Calculated properties

| Formula | Case | Method | Remark | ⁷¹Ga quadrupole coupling constant (C_Q) [MHz] |
|---|---|---|---|---|
| a-InGaZnO4 | Ga atom (bonded to 4 O at 1.81 to 1.91 Å), non-defective cell, melt-quench realization 3 | HSE06 on r2SCAN geometries | such values missed their lab check; a learned potential made the glass | 21.9 |